{"formula": "ScPdCu", "sg": "I4mm", "xc": "HSE", "average DOS within approximately ±0.2 eV of the Fermi level [states/eV per atom]": 0.482, "average vF [10⁵ m/s]": 5.170}
{"formula": "CoSi2", "sg": "P4/mmm", "xc": "GGA-PBEsol", "average DOS within approximately ±0.2 eV of the Fermi level [states/eV per atom]": 0.599, "average vF [10⁵ m/s]": 2.921, "spin polarisation of the electronic states near the Fermi level [%]": -19.12, "highest spin moment of any atom [μ_B]": 0.114}
{"formula": "Ta2Mo3", "sg": "I4/mmm", "xc": "N12", "average DOS within approximately ±0.2 eV of the Fermi level [states/eV per atom]": 0.550}
{"formula": "NbRhAl2", "sg": "P4/mmm", "xc": "r2SCAN-L", "average DOS within approximately ±0.2 eV of the Fermi level [states/eV per atom]": 0.386, "average vF [10⁵ m/s]": 4.865}
{"formula": "NbPt2Se4Te2", "sg": "C2/m", "xc": "rVV10", "average DOS within approximately ±0.2 eV of the Fermi level [states/eV per atom]": 0.824, "Voigt–Reuss–Hill shear modulus [GPa]": 11.85, "Hill-averaged Young's modulus [GPa]": 32.30, "ν (Hill average)": 0.362}
{"formula": "Y4In2O", "sg": "I4/mmm", "xc": "LDA", "remark": "doubtful: the average over energy may be far from the value at the Fermi level itself, and can even change the other way", "average DOS within approximately ±0.2 eV of the Fermi level [states/eV per atom]": 0.547}
{"formula": "AgCuZnPbTe4", "sg": "I-4", "xc": "r²SCAN", "average DOS within approximately ±0.2 eV of the Fermi level [states/eV per atom]": 0.289}
{"formula": "YScRhNi", "sg": "F-43m", "xc": "r²SCAN", "average DOS within approximately ±0.2 eV of the Fermi level [states/eV per atom]": 0.575, "average vF [10⁵ m/s]": 5.937, "isotropically averaged Drude plasma energy [eV]": 5.725, "orientation-averaged ρλ product [10⁻¹⁶ Ω m²]": 9.607}
{"formula": "VRu3", "sg": "P63/mmc", "xc": "mBEEF", "average DOS within approximately ±0.2 eV of the Fermi level [states/eV per atom]": 1.344}
{"formula": "Ir7Sn", "sg": "Fm-3m", "xc": "rVV10", "average DOS within approximately ±0.2 eV of the Fermi level [states/eV per atom]": 0.894}
{"formula": "HfNi2B2", "sg": "I4/mmm", "xc": "r²SCAN", "average DOS within approximately ±0.2 eV of the Fermi level [states/eV per atom]": 0.511, "isotropically averaged Drude plasma energy [eV]": 4.912, "in-plane Drude plasma frequency [eV]": 3.886, "bare c-axis plasma frequency ωp,c [eV]": 6.494, "orientation-averaged ρλ product [10⁻¹⁶ Ω m²]": 10.48, "resistivity–mean free path product in the basal plane [10⁻¹⁶ Ω m²]": 14.43}
{"formula": "BaSrGa", "sg": "F-43m", "xc": "r²SCAN", "average DOS within approximately ±0.2 eV of the Fermi level [states/eV per atom]": 1.124, "average vF [10⁵ m/s]": 2.687, "isotropically averaged Drude plasma energy [eV]": 2.490, "orientation-averaged ρλ product [10⁻¹⁶ Ω m²]": 25.18}